First-principles data

[PBEsol] chalcopyrite-type LiPN2, ε_[100] = +1%, uniaxial: calculated Eg (direct) = 4.560 eV